Calculated properties

Within r2SCAN+rVV10//rev-vdW-DF2, CHCHCCHCH adsorbed on Ir(100) (remark: the same calculation in rev-vdW-DF2 missed its lab check) is found to have a formation energy (against CH4(g) and H2(g)) of 3.28 eV.
Within DFT-PBEsol, a kink in the [1-11]-oriented step on the (110) surface of NiAl (space group Pm-3m, No. 221) (unreconstructed, from the vicinal (6 5 -2) surface with kinks 8.3 Å apart and terraces 7.7 Å wide, the sort of kink that has 0.5 more Al atoms than the crystal and its terraces would have, for the Al atom with 7 neighbours within 2.98 Å) is found to have an outward displacement from the bulk site (normal to the vicinal surface) of -0.13 Å and a mean change in its bond lengths from the bulk of -1.7 %.
the reaction Rh(MeCp)(chd)* → Rh(MeCp)* + chd* on Rh(211) precovered with 7.3 CO per nm² (1.78 nm² cell, chd: 1,3-cyclohexadiene) was studied in harmonic transition-state theory on rev-vdW-DF2 (remark: this method missed its lab check on clean surfaces' barriers; the saddle has no imaginary mode on a rigid slab; the layer rearranges into a higher form than its reference, and a lower one may exist; the saddle is mainly another motion than the bond's breaking; may be too fast, as any rise to the separated fragments isn't counted), where its log10 of the forward rate constant in s⁻¹ (200 °C) equals -3.7, its log10 of the forward rate constant in s⁻¹ (300 °C) equals -0.9, its log10 of the forward rate constant in s⁻¹ (400 °C) equals 1.1 and its log10 of the reaction probability per collision from the gas (300 °C, if the layer doesn't block it) equals -0.1.
The reaction Hf-O + HCl → Hf-Cl + H-O of one molecule with one Hf-O bond in glassy Hf₂Si₂O₅N₂ (at one 2.22 Å bond picked as typical, with the attacked Hf bonded to 4 O and 2 N, and the leaving O to 1 Si and 2 Hf at angles of 93° and 135° to the bond) was studied in r2SCAN+rVV10 (remark: a learned potential made the glass; other bonds change too; the molecule splits at another bond first), where its zero-point correction to the reaction energy (from the free gas and the empty glass) equals 0.17 eV.
adsorbed atomic Ta on Al-terminated Al₃Ta(110) precovered with 2.9 × 10¹⁴ I atoms/cm² (1.4 nm² cell) was studied in optB88-vdW//rev-vdW-DF2 (remark: the same calculation in rev-vdW-DF2 missed its lab check on clean surfaces; an adsorbed state may be short-lived), where its formation energy (against Ta(s)) equals 0.82 eV and its change in adsorption energy from the clean surface (positive if weaker) equals -1.32 eV.
W diffusion along the Σ11 (113)[1-10] symmetric tilt grain boundary in bcc Mo was studied in RPBE (remark: the same calculation in r2SCAN missed its lab check), where its migration barrier of the W interstitial or interstitialcy (along [1-10]) equals 1.10 eV and its migration barrier of the W interstitial or interstitialcy (along [33-2]) equals 1.33 eV.
Within HSE06-D3(BJ)//r2SCAN+rVV10, the etch reaction GaF3(s) + 2 H2O(g) → GaF(OH)2(g) + 2 HF(g) of GaF₃ in its bulk form (space group R-3c) (remark: only r2SCAN+rVV10 has a lab check's verdict) is found to have an overall reaction energy per atom removed of 2.88 eV.
Within r2SCAN+rVV10, a Se atom (bonded to 2 H, and to Hf of the surface) of intact adsorbed H2Se on HfO₂(-111) (monoclinic, hydroxylated, 2.3 terminal OH nm⁻² + 2.3 bridging OH nm⁻²) (coverage 0.76 per nm²) (remark: at best metastable, as a reacted form is lower) is found to have a bond length Se-H of 1.47 Å, a bond length Se-Hf (to the surface) of 3.03 Å and a height above the adsorbate-free surface's top heavy atom of 1.1 Å.
The reaction SiHCl2* → SiHCl* + Cl* (decomposition of an adsorbed fragment; the group's Cl moves to a surface Ge atom that is bonded to its site, and its Si atom bonds to a surface Ge atom that is bonded to its site) at neighbouring atoms of two dimers in one row (Ge-SiHCl2 and Ge-H) on otherwise clean Ge(001)-(2×1) surface (2.56 nm² cell) was studied in rev-vdW-DF2//r2SCAN+rVV10 (remark: r2SCAN+rVV10 missed its lab check on barriers; a state with two lone dangling bonds may have a lower, spin-polarized form; the reference surface relaxed to a lower form), where its activation barrier equals 0.81 eV and its reverse barrier equals 0.28 eV.
Within HSE06-D3//r2SCAN+rVV10, Ti(NMe2)4 adsorbed on bare β-Si3N4(0001) (coverage 0.67 per nm², intact) (remark: not checked against measurements; the surface is metastable, as it has a lower form; at best metastable, as a reacted form is lower in r2SCAN+rVV10) is found to have an adsorption energy (negative if bound) of -6.16 eV.
Within ωB97M-V/SMD//B3LYP-D4, the aqueous cleavage of the Ta-N bond of TaO(OH)2-NHTaO(OH)2 (a cluster model of the oxidised surface of a nitride of Ta) by HF2⁻ (3 further explicit waters, etchant at 1 mol/L, a path on which the metal first binds the new group) (remark: this method missed its lab check; includes the metal's uptake of water; the metal may hold too few waters; forms with a further bridge, which can be much lower, were left out) is found to have a Gibbs energy of the product complex relative to the separated reactants (25 °C) of -244.9 kJ/mol.
A surface Ga atom (bonded to 3 O, and to N of the adsorbate; level with the adsorbate-free surface's top heavy atom; Ga-O 1.82 to 1.95 Å, Ga-adsorbate N 2.01 Å) beside reacted SiMe2(NMe2)2 (split into C4H12NSi (on Ga and O) and C2H6N (on Ga)) on bare β-Ga2O3(010) (coverage 0.73 per nm²) was studied in r2SCAN ΔSCF on r2SCAN+rVV10 geometries (remark: its lab check passed, but had no case like this; the surface is metastable, as it has a lower form; other products may be lower), where its core-level Ga 2p3/2 binding-energy shift (relative to the substrate's own line) equals 0.66 eV, its initial-state part of the Ga 2p3/2 shift (relative to the substrate's own line) equals 0.81 eV and its final-state (screening) part of the Ga 2p3/2 shift (relative to the substrate's own line) equals -0.15 eV.
Within HISS, the V_N + 2H defect close to the interface of Si₃N₄ on the polar faces of GaN (1.4 Å into the GaN from interface 1, the Ga face, (0001), of GaN against Si3N4) (remark: one site in one model; a lower state of another sort isn't counted; not checked against measurements) is found to have a binding energy (positive if bound) relative to 2 free H atoms (charge -1 before and after) of 3.76 eV and a binding energy (positive if bound) relative to 2 free H atoms (Fermi level at the CBM of GaN) of 3.76 eV.
Within DFT-r2SCAN, near-interface O vacancy in Al₂SiO₅/GaN(0001) (2.5 Å into the amorphous Al2SiO5 from interface 2, the N face, (000-1), of GaN against Al2SiO5, at a site bonded to 1 Al + 1 Si) (remark: one site in one model; a nearby site is lower; a lower state of another sort isn't counted; not converged with the cell's size; a lower structure may be missing; the same calculation in HSE06 missed its lab check) is found to have an effective correlation energy U (charge +1) of -0.16 eV.
Within r2SCAN+rVV10, the removal of one surface atom as SiCl(g) on H-passivated 4H-SiC(000-1), one H on each outermost C, after 1.0 HCl per nm² have been taken up (0.98 nm² cell) (remark: not checked against measurements; a rebuilt layer, which a real surface needn't reach; an upper bound; on the hexagonally stacked one of this polytype's two terraces) is found to have a removal energy (at the easiest site found, with any ligands taken from the surface) of 8.90 eV.
Ga on Zr's site in monoclinic ZrO2 (space group P21/c) (charge +1, spin 1, about C1 symmetry, nucleus: O with 3 Zr at 2.08 to 2.18 Å and 1 O at 2.32 Å, 5.13 Å from the atom with the most spin) was studied in r2SCAN on HSE06 geometries (remark: a lower, rearranged state exists), where its quadrupole coupling eQVzz/h of ¹⁷O equals -3.73 MHz and its net spin on the atom (in its Voronoi cell) equals 0.257 electrons.
Within r2SCAN ΔSCF on r2SCAN+rVV10 geometries, a surface Ni atom (bonded to 9 Ni, and to O of the adsorbate; 0.1 Å above the adsorbate-free surface's top heavy atom; one of 2 alike) beside the adsorbed product of the step MoO2Cl2 → MoO2Cl* + Cl* on bare (111)-oriented nickel surface (coverage 1.20 per nm²) (remark: its lab check passed, but had no case like this; its calibration, in a metal, may not carry over; the product may have lower forms; about the mean of a spin-split line) is found to have a core-level Ni 2p3/2 binding energy (from the Fermi level, calibrated to one measured line) of 852.10 eV.
Within r2SCAN on r2SCAN+rVV10 geometries, a Br atom (bonded to Si and Co of the surface) of reacted TiBr4 (split into Br3Ti (on Co and Si) and Br (on Co and Si)) on uncovered (111) face of CoSi₂ with a terminal silicon–cobalt–silicon trilayer (coverage 0.91 per nm²) (remark: other products may be lower) is found to have a Bader charge of Br (ground state) of -0.54 e, a Bader charge of Br (with the core hole, counting its charge) of -0.03 e and an adsorbate's gain of Bader electrons with the core hole (which overstates the charge transfer) of 0.57.
Within DFT-r2SCAN, an In atom (bonded to 5 O; 2.71 Å from the defect) at interstitial H (charge +1; as a hydroxyl; nearest metals Ga at 2.4 Å, In at 2.6 Å, In at 2.7 Å, In at 3.0 Å and Ga at 3.1 Å) in amorphous oxide of In and Ga in the atomic ratio 1:2 (remark: not checked against measurements; a learned potential made the glass; without the cell's charged background, about 0.2 eV higher per unit of positive charge; with the core hole its sign may differ) is found to have an initial-state In 1s binding-energy shift (relative to its element's mean in the defect-free film) of 0.52 eV and an initial-state In 1s binding-energy shift (relative to the same atom without the defect) of 0.06 eV.
Within DFT-HSE06, Mo on Al's site in α-Al2O3 (space group R-3c) (charge +2, spin 1/2, about C1 symmetry) is found to have a net spin on all the Al atoms of 0.02 electrons, a net spin on all the Mo atoms of 0.78 electrons and a net spin on all the O atoms of 0.20 electrons.
Within PBE0-D3(BJ) on r2SCAN+rVV10 geometries, one triplet O2 molecule in glassy MgSiO₃ (at one cell's lowest site, centred 2.6 Å from the nearest atom of the undisturbed glass, closest contact O to Mg 2.31 Å) (remark: not checked against measurements; a learned potential made the glass; bonds of the glass change; the search can miss sites where the gas takes an electron or reacts) is found to have a solution energy (from the free gas, negative if bound) of 0.23 eV.
Within DFT (LDA), a bilayer of GaSe-type Ga2SSe (S-Ga-Ga-Se from the bottom) sliding from AbbA BaaB to AbbA CbbC stacking (sites lettered from the bottom, anions in capitals) (remark: not checked against measurements; the LDA lacks long-range dispersion) is found to have an interlayer binding energy (in AbbA BaaB stacking) of 8.60 meV/Å².
A Ru atom (bonded to 3 Ta of the surface) of reacted RuO4 (split into Ru (on Ta) and 4 × O (on Ta)) on bare θ-TaN(0001), ending in Ta (coverage 1.12 per nm²) was studied in RPBE ΔSCF on r2SCAN+rVV10 geometries (remark: not checked against measurements; the surface is metastable, as it has a lower form; other products may be lower; less sure for a transition metal in a compound), where its core-level Ru 3d5/2 binding-energy shift (relative to Ru bonded to 4 O in gaseous RuO4, after adding the adsorbate-free surface's work function) equals -10.83 eV.
Within DFT-HSE06, substitutional aluminum on the silicon site complexed with substitutional magnesium on the silicon site in alpha-quartz SiO₂ (in its lowest form at each charge) (remark: the pair may not be bound; depends on the cell's size; its two charges lie on unlike sites or axes; not checked against measurements) is found to have a pressure coefficient of the transition level's height above the valence band (-1/-2) of -64 meV/GPa and a pressure coefficient of the transition level's depth below the conduction band (-1/-2) of 169 meV/GPa.